Computed values

compound & space group & case & functional & remark & ionisation energy [eV] \\
\hline
RbSrCl3 & Pnma & (001) face, 7.6 Å thick & HISS & - & 8.11 \\
IrGeSe & P2_1 & (100) face, 11.2 Å thick & HSE06 & - & 5.13 \\
Mo2VSe5Te & Cm & two-dimensional structure, 1 ML & r²SCAN & doubtful & 5.63 \\
WMoSSe3 & P2_1/m & two-dimensional structure, N = 4 layers & LDA & - & 5.12 \\
Ag2TlAsS4 & I222 & (010) face, 10.1 Å thick & WC & - & 5.19 \\
Li2UTe3 & C2/m & (010) surface, 12.7 Å film & r²SCAN & - & 4.78 \\
Cs2Pd3S4 & Fmmm & (110) surface, 5.4 Å film & HISS & - & 3.83 \\
KTlO & C2/m & (010) face, 7.2 Å thick & HSEsol & - & 4.06 \\
Pt2S3Se & Cm & two-dimensional structure, 1 ML & WC & doubtful & 6.28 \\
K2CdSnS4 & I-4 & (100) face, 10.9 Å thick & HSE06 & - & 6.38 \\
RbHS & P2_1/m & (010) face, 5.0 Å thick & PBEsol+D3(BJ) & - & 4.60 \\
Ba2ZnSn & P2_1/m & (010) face, 9.6 Å thick & HISS & - & 2.62 \\
Ga3Al2Sb5 & C2 & (100) surface, 14.5 Å film & rev-vdW-DF2 & - & 4.96 \\
HgZn2Te3 & Cc & (010) face, 19.8 Å thick & HSE06 & - & 5.55 \\
AlB2N3 & P63/mcm & sheet, 2 layers & rVV10 & - & 5.44 \\
LiTl2GaF6 & P-3m1 & (11-20) face, 11.7 Å thick & PBEsol & - & 7.25 \\
RbKC2 & Pnma & (010) face, 14.3 Å thick & SCAN+rVV10 & - & 3.69 \\
Rb2K2BeAs2 & R-3m & (11-20) surface, 14.2 Å film & WC & - & 2.53 \\
Cd4SnS4Se & R3m & (11-20) face, 5.8 Å thick & r²SCAN & doubtful: the cell's symmetry or starting geometry may have kept it from a lower structure & 4.76 \\
InAlTe3 & Cc & (010) face, 12.9 Å thick & TASK & - & 5.27 \\
Mg2GeO4 & Pbam & (010) face, 18.0 Å thick & LDA & - & 6.72 \\
Na2BaSiSe4 & I-42m & (100) face, 7.4 Å thick & r²SCAN & - & 6.08 \\
SrTa2O6 & P-31m & (10-11) face, 10.4 Å thick & r²SCAN & - & 7.43 \\
CdGePAs & Cc & (010) face, 16.5 Å thick & N12 & - & 4.88 \\
Ti2PdS6 & P-1 & two-dimensional structure, N = 3 layers & HSE06+D3 & - & 6.20 \\
Ta2SnO6 & C2/m & (010) face, 7.7 Å thick & LDA & - & 6.00 \\
CaAs2 & Pnma & (010) face, 7.6 Å thick & r²SCAN & - & 4.07 \\
alpha-Li2O & - & (311) face, 13.8 Å thick & HISS & - & 5.66 \\
InBiTe2 & R-3m & (11-20) face, 9.0 Å thick & LAK & - & 4.13 \\
Na3Ca2BiO6 & Fddd & (001) face, 5.0 Å thick & LAK & - & 4.10 \\
IrF3 & R-3c & (11-20) face, 4.9 Å thick & r²SCAN & - & 6.80 \\
CuGeO3 & - & neutral missing germanium atom in a sheet, cell size N_atoms = 30 & GAM & not the ground state; doubtful & 6.81 \\